Calculated properties

compound	system	functional	remark	quadrupole coupling C_Q of ¹⁷O [MHz]	field-gradient asymmetry η
glassy InGaZnO₄	O atom (bonded to 1 In and 2 Ga; 2.75 Å from the defect) at an O vacancy holding one H (charge -1; as H on metal; the missing O was bonded to 1 In, 1 Ga and 1 Zn; nearest metals In at 1.6 Å, Ga at 1.7 Å, Zn at 2.5 Å, Zn at 2.7 Å and Ga at 3.7 Å)	r²SCAN	such values missed their lab check; a learned potential made the glass; metals trap two of the electrons, and in HSE06 such forms are almost never as stable as charge +1	4.87	0.56